According to LDA, Ti at the Σ5 (001) twist grain boundary in fcc Cu (substituting for Cu, 3.13 solute atoms per nm²) (remark: the functionals differ on the solute's moment) has a magnetic moment of the Ti solute of 0.00 μB.